Calculated properties

Ca2RhGa12 (space group P4/mmm) by DFT (r2SCAN) => unscreened Drude plasma frequency ħω_p 5.01 eV, lowest of the three principal unscreened plasma energies 2.58 eV, lowest plasmon frequency 13.94 eV, total solar absorptance of an opaque surface 36 %, visible light transmittance of a 10 nm film 15 %, spectral width of the hyperbolic regime 0.00 eV
Ba5Zn4Al (space group P4/mmm) by DFT (r2SCAN) => unscreened Drude plasma frequency ħω_p 4.10 eV, lowest of the three principal unscreened plasma energies 3.60 eV, lowest plasmon frequency 3.56 eV, optical transparency window width ΔE above the plasmon 0.00 eV, −ε1/ε2 at 633 nm 0.32, total solar absorptance of an opaque surface 36 %
NdPdGa (space group Pnma) by DFT (r2SCAN) => unscreened Drude plasma frequency ħω_p 3.26 eV, lowest of the three principal unscreened plasma energies 2.81 eV, lowest plasmon frequency 12.97 eV, −ε1/ε2 at 633 nm 0.33, total solar absorptance of an opaque surface 39 %, visible light transmittance of a 10 nm film 34 %
Ni7B3 (space group P63mc) by DFT (r2SCAN) => unscreened Drude plasma frequency ħω_p 3.07 eV, lowest of the three principal unscreened plasma energies 2.35 eV, lowest plasmon frequency 15.57 eV, −ε1/ε2 at 633 nm 0.21, total solar absorptance of an opaque surface 39 %, visible light transmittance of a 10 nm film 29 %
Sc4SbAsSe2 (space group P2/m) by DFT (r2SCAN) => unscreened Drude plasma frequency ħω_p 4.06 eV, lowest of the three principal unscreened plasma energies 3.71 eV, lowest plasmon frequency 17.50 eV, total solar absorptance of an opaque surface 59 %, visible light transmittance of a 10 nm film 46 %, spectral width of the hyperbolic regime 0.00 eV
Pd3Ag2As2 (space group C2/m) by DFT (r2SCAN) => unscreened Drude plasma frequency ħω_p 4.25 eV, lowest of the three principal unscreened plasma energies 3.27 eV, −ε1/ε2 at 633 nm 0.41, total solar absorptance of an opaque surface 40 %, visible light transmittance of a 10 nm film 33 %, spectral width of the hyperbolic regime 0.00 eV
Y3HfGa12 (space group P4/mmm) by DFT (r2SCAN) => unscreened Drude plasma frequency ħω_p 5.72 eV, lowest of the three principal unscreened plasma energies 5.33 eV, lowest plasmon frequency 14.31 eV, −ε1/ε2 at 633 nm 0.39, total solar absorptance of an opaque surface 28 %, visible light transmittance of a 10 nm film 13 %
TaPd8Al2 (space group C2/m) by DFT (r2SCAN) => unscreened Drude plasma frequency ħω_p 3.56 eV, lowest of the three principal unscreened plasma energies 3.08 eV, total solar absorptance of an opaque surface 40 %, visible light transmittance of a 10 nm film 17 %, spectral width of the hyperbolic regime 0.00 eV, mean imaginary dielectric constant ε₂ due to interband transitions at wavelengths of 800 to 2500 nm 39